{"compound": "m-hafnium(IV) oxide", "system": "Ba_Hf–F_O, O site type: 3 × Hf at mean 2.08 Å, spin polarization 0 μB at q = +1 and 1 μB at q = 0", "method": "DFT (r2SCAN)", "remark": "one charge is never the lowest (negative U); the host also self-traps holes; such energies were too low in their lab check", "vertical photoionisation energy for hole release from charge state +1 [eV]": 4.20}
{"compound": "the reaction Mo(CH2CHCH2)Cp(CO)2* → Mo(CH2CHCH2)(CO)2* + (Cp)* on Mo(321) precovered with 1.8 (Cp) per nm²", "system": "1.67 nm² cell", "method": "harmonic transition-state theory on rev-vdW-DF2", "remark": "this method missed its lab check on clean surfaces' barriers; an adsorbate's ring lies on the surface, and has nearly left its metal; it may split as it lands; the barrier may be far too high, as the path may not begin at the reactant's lowest pose; a lower path, on which other bonds change too, may exist; only an estimate, as no saddle converged; may be too fast, as any rise to the separated fragments isn't counted", "lg(k_fwd/s⁻¹) at 200 °C": -36.5, "lg(k_fwd/s⁻¹) at 300 °C": -27.4, "lg(k_fwd/s⁻¹) at 400 °C": -21.0}
{"compound": "the reaction Ru(CH2CHCHCH2)(CO)3* → Ru(CH2CHCHCH2)(CO)2* + CO* on Ru(0001) precovered with 7.5 NH per nm²", "system": "1.59 nm² cell", "method": "harmonic transition-state theory on rev-vdW-DF2", "remark": "this method missed its lab check on clean surfaces' barriers; a ligand is bound by another atom than usual; the layer has a lower arrangement that the search missed; may be too fast, as any rise to the separated fragments isn't counted", "lg(k_fwd/s⁻¹) at 200 °C": 11.3, "lg(k_fwd/s⁻¹) at 300 °C": 11.6, "lg(k_fwd/s⁻¹) at 400 °C": 11.9}
{"compound": "indium zinc oxide (amorphous, 2 In per 1 Zn)", "system": "O atom (bonded to 3 In and 1 Zn; 2.95 Å from the defect) at interstitial H (charge +1; as a hydroxyl; nearest metals In at 2.6 Å, Zn at 2.6 Å, In at 2.7 Å, In at 2.7 Å and In at 3.0 Å)", "method": "DFT (r2SCAN)", "remark": "not checked against measurements; a learned potential made the glass; includes a lasting rearrangement of the glass; without the cell's charged background, about 0.2 eV higher per unit of positive charge; with the core hole its sign may differ", "O 1s binding energy shift without final-state effects, relative to the O average in the defect-free film [eV]": 0.40, "O 1s binding energy shift in the initial-state approximation, relative to the same atom without the defect [eV]": 0.08}
{"compound": "Sc in place of one Rh atom in the top plane of the Rh(110) surface", "method": "rev-vdW-DF2", "remark": "this method missed its lab check on pure metals", "ΔE_sub (Sc from Sc(s), Rh to Rh(s)) [eV]": -3.04}
{"compound": "4H-carborundum", "system": "B_Si–Mg_Si, 4H polytype, charge -1, spin 1, on the quasi-cubic site of Si and the quasi-cubic site of Si, about C1 symmetry, nucleus: Si with 4 C at 1.88 to 1.90 Å, 1.88 Å from the atom with the most spin", "method": "DD-PBE0 on HSE06 geometries", "remark": "the ground state is unsure", "spin density integrated over the atom's Voronoi cell [electrons]": 0.008}
{"compound": "the aqueous cleavage of the Ga-N bond of GaF2(H2O)-NHGa(OH)2(H2O) (a cluster model of GaN) by OH⁻", "system": "3 further explicit waters, etchant at 1 mol/L, hydrolysis", "method": "LC-ωPBE-D3(BJ)/SMD//B3LYP-D4", "remark": "this method missed its lab check; includes the metal's uptake of water; the metal may hold too few waters; forms with a further bridge, which can be much lower, were left out", "free energy of the pre-reaction complex with respect to the isolated reactants at 25 °C [kJ mol⁻¹]": -47.9, "ΔG‡ (Ga–N cleavage, 25 °C, vs. separated reactants) [kJ mol⁻¹]": 5.2, "Gibbs free energy change from the separated reactants to the product complex at 25 °C [kJ mol⁻¹]": -62.8}
{"compound": "clean α-Al2O3(0001)", "system": "surface O atom (bonded to Al, and to W of the adsorbate; 0.8 Å above the adsorbate-free surface's top heavy atom) beside intact adsorbed WOCl4, adsorbed at a surface density of 0.73 × 10¹⁴ per cm²", "method": "r2SCAN on r2SCAN+rVV10 geometries", "remark": "partly dissociated, with a bond stretched by over 18%; at best metastable, as a reacted form is lower; a bond of the surface opens; less sure, as electrons probably drifted into a level that the hole pulls down", "atoms-in-molecules (AIM) charge on O with the core vacancy present and its charge counted [e]": -0.76}
{"compound": "Ag_n cluster (n = 5) on silylated α-cristobalite SiO2(101) (OSiMe3 coverage 2.4 nm⁻², OH coverage 2.4 nm⁻²)", "system": "not reacted with the substrate", "method": "r2SCAN+rVV10", "remark": "this method missed its lab check; may include a change of the surface itself; an atom lies within the surface; the program warned about an electronic state; the flat form isn't level", "relative energy of the upright or heaped isomer with respect to the flat-lying isomer [eV]": 0.18}
{"compound": "CO adsorbed on β-Si3N4(0001) bearing 6.0 Si–H bonds and 6.0 NH groups per nm²", "system": "intact molecule, surface coverage 0.67 nm^-2", "method": "r2SCAN+rVV10", "Bader charge on the adsorbate (net, positive for electron loss) [e]": -0.01, "ΔE_vac on adsorption [eV]": 0.02}
{"compound": "amorphous In-Ga-Zn oxide (In:Ga:Zn = 2:1:3)", "system": "24 In atoms, defect-free, quenched sample 3", "method": "LAK on r2SCAN geometries", "remark": "such values missed their lab check, which had only other elements; a learned potential made the glass", "mean absolute C_Q(¹¹⁵In) (all sites) [MHz]": 179, "site-averaged magnitude of the ¹¹⁵In NMR quadrupolar coupling C_Q (8 sites with 5 O in the first coordination shell) [MHz]": 158, "site-averaged magnitude of the ¹¹⁵In NMR quadrupolar coupling C_Q (14 sites with 6 O in the first coordination shell) [MHz]": 194}
{"compound": "w-ZnO:Mn with Mn at 16.7% of cation sites", "system": "fully relaxed Zn40Mn8O48 supercell, one special quasi-random structure", "method": "r2SCAN+rVV10", "remark": "not checked against measurements", "unit-cell parameter a [Å]": 3.248, "c-axis lattice parameter [Å]": 5.225}
{"compound": "the aqueous cleavage of the Ge-O bond of Ge(OH)2F-OSiH3 (a cluster model of SiGe's oxide) by OH⁻", "system": "3 further explicit waters, etchant at 1 mol/L, associative path", "method": "ωB97M-V/SMD//B3LYP-D4", "remark": "this method missed its lab check; in ωB97M-V/SMD it lies below a neighboring minimum, so is no barrier from that side", "free energy of the third transition state (2 hydrogen transfers) relative to the isolated reactants at 25 °C [kJ mol⁻¹]": -1.6}
{"compound": "beta-Ga2O3", "space_group": "C2/m", "system": "Ir on Ga's site, charge +2, spin 1, on the Ga site with 6 O at a mean 2.00 Å, about Cs symmetry, nucleus: Ir with 6 O at 1.91 to 2.01 Å, part of the defect and with the most spin", "method": "hybrid DFT (HSE06)", "remark": "transition-metal guests' couplings missed their lab check; much of the isotropic part may be the PAW potential's error; the PAW potential made test molecules' isotropic parts too large; the orbital term is left out, and may be large; the isotropic part lacks core polarization; in a test radical the isotropic part was over 25% off the all-electron value", "isotropic hyperfine constant a_iso of iridium-193 [MHz]": -76.6}
{"compound": "bare Cu(111)", "system": "Co atom (in C11H10Co2O5; bonded to 4 C, and to 3 Cu of the surface) of the adsorbed product of the step CCTBA → CO* + C11H10Co2O5* (CCTBA dissociates at its Co-C bond), coverage 1.14 per nm²", "method": "RPBE ΔSCF on r2SCAN+rVV10 geometries", "remark": "its lab check passed, but had no case like this; its calibration, in a metal, may not carry over; the product may have lower forms; less sure for a transition metal in a compound", "Co 2p3/2 core-level binding energy relative to EF (calibrated against one experimental peak) [eV]": 779.32}
{"compound": "wet-etch step in which aqueous F⁻ breaks the Al-O bond of the Al2O3 cluster model AlCl2(H2O)-OAl(OH)2(H2O)", "system": "extra explicit waters: 3, etchant: 1 M, path: new group binds to the metal first", "method": "ωB97M-V/SMD//B3LYP-D4", "remark": "this method missed its lab check; the change with temperature is unreliable; the metal has fewer neighbors than in many solids, so may react far more easily than its film; the metal may hold too few waters; ωB97M-V's barriers on metals are below measured ones; forms with a further bridge, which can be much lower, were left out", "Gibbs free energy barrier at 80 °C (largest rise from the reactants or any preceding minimum) [kJ mol⁻¹]": 49.4, "log10 of the per-bond transition state theory rate in s⁻¹ at 80 °C in 1 M etchant": 5.6}